KNaO (P-62m) | PBE | net spin moment: 0.0 μB/atom
K₂TiS₃ (C2/c) | PBE | net spin moment: 0.0 μB/atom
Ca₂CuFeO₃Se (P4/nmm) | r²SCAN | net spin moment: 0.0 μB/atom
Zn₂Cr₃O₈ (R-3m) | r2SCAN+U (remark: the magnetic order is undecided) | net spin moment: 0.0 μB/atom